DFT results

Compound & Symmetry & Case & Functional & Electron affinity χ [eV] \\
\hline
Sb₂SnTe₄ & R-3m, rhombohedral & 2D sheet, thickness of 2 layers & HSE06 & 4.32 \\